{"compound": "Mo(110) with 8.0×10¹⁴ F/cm² on its terrace", "system": "etch step *MoF4 + *F → MoF5(g) (the Mo is an adatom, and takes F from the terrace), A = 1.12 nm² per surface cell", "method": "RPBE//r2SCAN+rVV10", "remark": "not checked against measurements; a higher saddle may lie on the way; the open-shell product is less sure", "overall barrier height with desorption, max(E_j − E_i) for state j after state i [eV]": 1.80}
{"compound": "CsCl-type RhAl (1 1 0) planar fault (initial APB vector 1/2[1 1̄ 1], final vector ≈ [0.7 -0.7 0.5])", "method": "DFT (PBEsol)", "remark": "not checked against measurements; it slid to another displacement vector as it relaxed", "APB energy [J/m2]": 0.699}
{"compound": "ferroelectric orthorhombic HfO₂", "system": "Hf monovacancy, total spin moment of 0 μB in the 0 charge state and 1 μB in the -1 charge state", "method": "HISS", "remark": "the same atoms are lower as another defect; this method missed its lab check", "charge-state transition level (0/-) referenced to the VBM [eV]": 2.13, "charge-state transition level (0/-) under the CBM [eV]": 4.84}
{"compound": "amorphous In-Ga-Zn-O (In:Ga:Zn = 4:2:3)", "system": "O atom (bonded to 1 In, 2 Ga and 1 Zn; to 2 Ga and 1 Zn without the defect; 3.07 Å from the defect) at an O vacancy (charge +2; the missing O was bonded to 2 In, 1 Ga and 1 Zn; nearest metals Zn at 2.0 Å, In at 2.3 Å, In at 2.4 Å, Ga at 2.5 Å and Ga at 2.7 Å)", "method": "LAK on r2SCAN geometries", "remark": "such values missed their lab check; a learned potential made the glass", "C_Q(¹⁷O) [MHz]": 4.51}
{"compound": "amorphous In-Ga-Zn-O (In:Ga:Zn = 1:3:6)", "system": "O atom (bonded to 3 Zn; 3.62 Å from the defect) at interstitial H (charge -1; as a hydroxyl; nearest metals Ga at 2.3 Å, Zn at 2.4 Å, Zn at 2.7 Å, Zn at 2.8 Å and In at 3.0 Å)", "method": "DFT (r2SCAN)", "remark": "not checked against measurements; a learned potential made the glass; metals trap two of the electrons, and in HSE06 such forms are almost never as stable as charge +1; without the cell's charged background, about 0.2 eV higher per unit of positive charge; with the core hole its sign may differ", "initial-state O 1s binding energy relative to the average for oxygen in the defect-free film [eV]": -0.67, "initial-state ΔBE(O 1s) vs. the same atom without the defect [eV]": 0.19}
{"compound": "Ru(101̄0) (clean surface)", "system": "(dimethylamino)trimethylsilane adsorbed, 0.92 nm² periodic slab, gas held at 10 Pa", "method": "transition-state theory on rev-vdW-DF2//r2SCAN+rVV10", "remark": "this method missed its lab check on desorption; its electronic state is in doubt; r2SCAN+rVV10's magnetism here may be an artefact", "log10 of the equilibrium site occupancy (fraction of sites) by the intact molecule at 250 °C, neglecting reactions": -0.2}
{"compound": "vitreous CaMgSi₂O₆", "system": "reaction Si-O + H2O → Si-OH + H-O of one molecule with one Si-O bond, at one 1.91 Å bond picked for a low product, with the attacked Si bonded to 5 O, and the leaving O to 2 Si and 1 Mg at angles of 93° and 138° to the bond, in the product", "method": "r2SCAN+rVV10", "remark": "a learned potential made the glass; other bonds change too", "Si–O distance (attacked atom to leaving atom) [angstrom]": 2.99, "Si···O separation of the attacked centre and the guest molecule's O [angstrom]": 1.77, "distance between the attacking molecule's oxygen and the transferring hydrogen [angstrom]": 3.66, "distance between the leaving O and the transferred H [angstrom]": 1.11}
{"compound": "amorphous Si3N4 with 4.3 NH2 and 4.3 NH per nm²", "system": "reaction N-[C4H8O]* + Hf(OtBu)4 → N-Hf(OtBu)3* + [C4H8O]OtBu* (Hf(OtBu)4 = tetrakis(tert-butoxo)hafnium) at a full inhibitor layer of butanal (bound by butanal → C4H8O*; 0.9 per nm²), 1.16 nm² cell", "method": "rev-vdW-DF2//r2SCAN+rVV10", "remark": "not checked against measurements; its edge-sharing tetrahedra may be unusually reactive; one patch of a glass that a learned potential made; the slab has a lower form", "energy change of reaction from isolated reactants to adsorbed products [eV]": 0.38}
{"compound": "Si-I", "system": "Al at a substitutional site next to Al at a substitutional site, charge-state-specific ground-state geometry", "method": "hybrid DFT (HSE06)", "(0/-1) charge transition level above the VBM at -1.5% hydrostatic volume change [eV]": 0.469, "(0/-1) charge transition level above the VBM at +1.5% hydrostatic volume change [eV]": 0.490, "defect level (0/-1) above E_v with -2% biaxial strain in the (001) plane, in the energetically preferred orientation [eV]": 0.413, "defect level (0/-1) above E_v with +2% biaxial strain in the (001) plane, in the energetically preferred orientation [eV]": 0.354, "thermodynamic transition level (0/-1) relative to the valence band maximum, uniaxial stress along [110] giving -1% strain, energetically preferred orientation [eV]": 0.431, "thermodynamic transition level (0/-1) relative to the valence band maximum, uniaxial stress along [110] giving +1% strain, energetically preferred orientation [eV]": 0.462}
{"compound": "hydroxylated monoclinic ZrO₂(1̄11) facet bearing 4.5 bridging OH groups per square nanometer", "system": "reaction O-H* + MoCl5 → O-MoCl4* + HCl at a full inhibitor layer of butanethiol (bound by BuSH + OH* → C4H9S* + H2O; 3.0 per nm²), slab cell with a surface area of 1.33 nm²", "method": "optB88-vdW//r2SCAN+rVV10", "remark": "not checked against measurements", "E(separated products) − E(separated reactants) [eV]": -1.03}
{"compound": "the aqueous equilibrium [Cu(H2O)6]²⁺ + P2O7⁴⁻ ⇌ [Cu(P2O7)(H2O)3]²⁻ + 3 H2O", "system": "ligand, in any protonation state: pyrophosphate", "method": "r2SCAN-D4/SMD//B3LYP-D4 with 12 explicit outer waters", "remark": "the same calculation in ωB97M-V/SMD missed its lab check; the method's mean absolute error on like measurements is 1.9 log units", "base-10 logarithm of the binding constant K at 25 °C": 16.2}
{"compound": "TiN (100), bare", "system": "reaction [C4H9S]* + Mo(C6H6)2 → [C4H9S]Mo(C6H6)* + C6H6 at a full inhibitor layer of butanethiol (bound by BuSH → C4H9S* + ½ H2; 5.6 per nm²), less one molecule per cell,, slab cell with a surface area of 1.78 nm²", "method": "optB88-vdW//r2SCAN+rVV10", "remark": "not checked against measurements; from a constrained structure, not a true saddle; the reference layer relaxed to a lower form", "barrier height measured from the adsorbed state [eV]": 3.53}
{"compound": "α-quartz SiO2", "space_group": "P3221", "system": "Hf on Si's site next to a vacancy of O, net spin 0 μB at charge +2 and 1 μB at charge +1, in a metastable form at charge +1", "method": "hybrid DFT (HSE06)", "remark": "it has rearranged away from the named sites; one charge is never the lowest (negative U); an unsure charge correction; such values missed their lab check", "reorganization energy in charge state +2, from the optimized geometry of charge state +1 [eV]": 1.38, "reorganization energy in charge state +1, from the optimized geometry of charge state +2 [eV]": 2.16}
{"compound": "an isolated pair of neutral K and W atoms", "system": "lowest electronic state found, head-on collision, by centre-of-mass energy", "method": "scalar-relativistic Hartree-Fock", "remark": "not checked against measurements; lacks spin-orbit coupling, which matters here", "r_min at 1 eV [angstrom]": 2.605, "r_min at 3 eV [angstrom]": 2.196, "r_min at 10 eV [angstrom]": 1.757, "r_min at 30 eV [angstrom]": 1.430, "r_min at 100 eV [angstrom]": 1.103}
{"compound": "SiCl₃I adspecies on the Si termination of TaSi₂(101̄2)", "method": "detailed balance with unit sticking on r2SCAN+rVV10//rev-vdW-DF2", "remark": "the same calculation in rev-vdW-DF2 missed its lab check on binding energies", "log10 k_des (s⁻¹) at 200 °C": 12.1, "log10 k_des (s⁻¹) at 300 °C": 12.8, "log10 k_des (s⁻¹) at 400 °C": 13.3}
{"compound": "Ca-doped tetragonal (P42/nmc) HfO₂ with Ca on 3.12% of cation sites and compensating vacancies on 1.56% of O sites", "system": "coherent with the (111) plane of the polar phase at +2% biaxial strain, in its own most stable orientation, one SQS supercell (Hf₃₁CaO₆₃)", "method": "HSE06 on r2SCAN+rVV10 geometries", "remark": "not checked against measurements; the tetragonal cell is distorted, and is tetragonal only on average", "calculated bandgap energy (counting any defect levels) [eV]": 5.7}